First-principles data

1. hexagonal GaN, Mo substituting for Ga, charge +1, spin 1, about C3v symmetry, nucleus: Ga with 4 N at 1.93 to 1.99 Å, 3.17 Å from the atom with the most spin, mean of 3 alike: HSE06 hybrid DFT nuclear quadrupole coupling constant (NQCC) of gallium-69 16.3 MHz, EFG asymmetry parameter η 0.49, atomic spin population (Voronoi partitioning) 0.011 electrons, site-projected net spin of s character (PAW sphere) 0.005 electrons, p-orbital spin population in the atom's PAW sphere 0.007 electrons, atomic d spin population ρ_d (PAW sphere) 0.001 electrons